First-principles data

* N on O's site in amorphous InGaZnO4 (cooled at 3 K/ps), at an O site originally bonded to Ga at 1.84 Å, Ga at 1.86 Å, In at 2.20 Å: HSE06 (remark: a learned potential made the glass; not checked against measurements, and a related check on crystals missed; a single hole may be bound too weakly; one site in one model) transition level below conduction band (0/-1) 1.25 eV, transition level above valence band (0/-1) 1.48 eV
* gaseous Ge(O)Me, name: methyloxogermanium: ωB97M-V//ωB97X-D3(BJ) change in the anion's energy on relaxing from the neutral's geometry -0.21 eV
* bare (0001)-oriented ruthenium surface, Mo atom (in MoO2; bonded to 2 O, and to 2 Ru of the surface) of the adsorbed product of the step MoO2Cl* → MoO2* + Cl* (earlier: MoO2Cl2 dissociates at its bond to Cl), coverage = 0.99/nm2: PBEsol ΔSCF on r2SCAN+rVV10 geometries (remark: its lab check passed, but had no case like this; its calibration, in a metal, may not carry over; the product may have lower forms; less sure for a transition metal in a compound) core-level Mo 3d5/2 binding energy (from the Fermi level, calibrated to one measured line) 228.57 eV
* a-InGaZnO (In:Ga:Zn = 5:1:3), O atom (bonded to 4 In at 2.10 to 2.28 Å), quenched structure 3, no defects: r²SCAN (remark: such values missed their lab check; a learned potential made the glass) quadrupole coupling C_Q of ¹⁷O -2.89 MHz, field-gradient asymmetry η 0.22
* fluorinated monoclinic HfO2(-111), with 18.3 F per nm², ligand transfer F* + AlCl(CH3)2 → Cl* + AlF(CH3)2, which hands Cl to a top Hf atom (originally bonded to 5 F and 3 O), 1.31 nm² cell: r2SCAN+rVV10 (remark: this method missed its lab check on barriers; a lower path may exist; the starting site has a lower form; the surface is metastable, as it has a lower form) activation barrier (from the adsorbed state) 0.75 eV, transition-state energy (relative to the separated reactants) -0.71 eV, reverse barrier (from the adsorbed products) 0.34 eV
* samarium-doped Hf0.5Zr0.5O2 in the polar Pca2_1 phase, Sm on 18.8% of cation sites with compensating V_O on 4.69% of O sites, stress-free, Hf13Zr13Sm6O61 SQS supercell, one configuration: r2SCAN+rVV10 (remark: not checked against measurements; the polar phase is strongly distorted; a more distorted form of the stress-free polar phase is lower) Hill bulk modulus 195 GPa, Hill shear modulus 81 GPa
* surface reaction MoF5(ads) + Zn(ads) → MoF4(ads) + ZnF(ads) on Mo(110): rev-vdW-DF2 (remark: this method missed its lab check; only an estimate, as no saddle converged) activation barrier from the separately adsorbed reactants 0.38 eV
* H–O bond cleavage in adsorbed OH on Rh(211), leaving H* and O*: harmonic transition-state theory on optB88-vdW//rev-vdW-DF2 (remark: the same calculation in rev-vdW-DF2 missed its lab check on barriers) log10 of the forward rate constant in s⁻¹ (200 °C) 4.1, log10 of the forward rate constant in s⁻¹ (300 °C) 5.7, log10 of the forward rate constant in s⁻¹ (400 °C) 6.8, log10 of the backward rate constant in s⁻¹ (300 °C, per site at unit coverages) 5.9
* Al3Lu (Pm-3m), antisite disorder, long-range order parameter 0.00, where 1 is ordered and 0 random: PBEsol (remark: the lattice partly rebuilt itself on relaxing; a cell changed shape, which a film might not allow) density 5.49 g/cm³, volume change from the perfect crystal with as many sites (uncertain by 0.5 points or more) 7.0 %
* the reaction RhH(PF3)2* + H* → Rh(PF3)2* + H2* on Al/Rh-terminated RhAl(110): rev-vdW-DF2 (remark: this method missed its lab check; a much lower path may exist; only an estimate, as no saddle converged) activation barrier from the separately adsorbed reactants 1.64 eV
* amorphous Ga-Zn oxide (Ga:Zn = 2:1), Ga atom (bonded to 4 O at 1.80 to 1.89 Å) (the lower in coupling of 2 such), defect-free, quenched sample 2: r²SCAN (remark: such values missed their lab check; a learned potential made the glass) quadrupole coupling C_Q of ⁷¹Ga -23.3 MHz, field-gradient asymmetry η 0.60
* a-InGaZnO (In:Ga:Zn = 2:1:1), In atom (bonded to 5 O; 3.77 Å from the defect) at an O vacancy (charge 0; the missing O was bonded to 1 In, 1 Ga and 1 Zn; nearest metals Ga at 1.4 Å, In at 1.8 Å, Zn at 2.0 Å, In at 3.6 Å and In at 3.8 Å): r²SCAN (remark: not checked against measurements; a learned potential made the glass; with the core hole its sign may differ) initial-state In 1s binding-energy shift (relative to its element's mean in the defect-free film) -0.05 eV, initial-state In 1s binding-energy shift (relative to the same atom without the defect) -0.01 eV
* amorphous SiO2 with 4.1 OH per 100 Å² of surface, reaction O-H* + Hf(NMe2)4 → O-Hf(NMe2)3* + HNMe2 (Hf(NMe2)4 = tetrakis(dimethylamido)hafnium) at a full inhibitor layer of bis(dimethylamino)dimethylsilane (bound by SiMe2(NMe2)2 + H* → SiC4H12N* + C2H7N; 2.1 per nm²), less one molecule per cell,, 1.45 nm² supercell, gas pressure 10 Pa: transition-state theory on rev-vdW-DF2//r2SCAN+rVV10 (remark: not checked against measurements; from a constrained structure, not a true saddle; one patch of a glass that a learned potential made; the reference layer relaxed to a lower form; the slab has a lower form; with estimated vibrations) Arrhenius activation energy of the reaction from the adsorbed state (250 °C) 0.22 eV, log10 of the rate constant of the reaction from the adsorbed state in s⁻¹ (250 °C) 7.7, log10 of the reverse rate constant in s⁻¹ (250 °C) 1.7, log10 of the reaction probability per collision (250 °C) -5.9
* interstitially incorporated Mg in amorphous TiO2, EF = E_CBM − Eg/2: r2SCAN+rVV10 on r2SCAN geometries (remark: not checked against measurements; a learned potential made the glass) most stable charge state 2 e
* the first transition state in the aqueous cleavage of the Ge-O bond of Ge(GeH3)3-OH (a cluster model of germanium) by HF2⁻, 3 further explicit waters, etchant at 1 mol/L, associative path; at this point: Ge-F forms and 2 H transfers: B3LYP-D4/C-PCM Ge-O distance (bond to the leaving group) 2.090 Å, magnitude of the imaginary frequency 969 cm-1, Ge-F distance (forming bond) 2.150 Å, angle between the forming bond and the bond to the leaving group 178 degrees
* β-trisilicon tetranitride, H_i–Al_Si center, ground-state structure at each charge state q: HSE06 (remark: not checked against measurements) relaxation volume (charge 0) 6.1 Å³, slope of the formation energy with tensile biaxial strain in the (001) plane (charge 0) -145 meV/%, slope of the formation energy with tensile strain under uniaxial stress along [100] (charge 0, minimum over orientations) -55 meV/%, slope of the formation energy with tensile strain under uniaxial stress along [100] (charge 0, maximum over orientations) -21 meV/%